DFT results

Crystal; Symmetry; Theory; Result
Be2SiS2Br4; Fdd2; r²SCAN; net magnetization 0.00 μ_B/atom
Hf2OsAl3; P63/mmc; r²SCAN; "elastic shear modulus 106 GPa; tensile modulus 262 GPa"
Fe2Ti3O9; C2/c; HSE06; calculated energy band gap 3.59 eV
Ba8AcZn3Ta6O27; P-31m; r²SCAN; "density 8.18 g/cm³; decomposition energy (negative if stable) 30 meV/atom; cohesive energy (E_coh) 6.41 eV atom⁻¹; N(EF) 0.23 per eV per atom"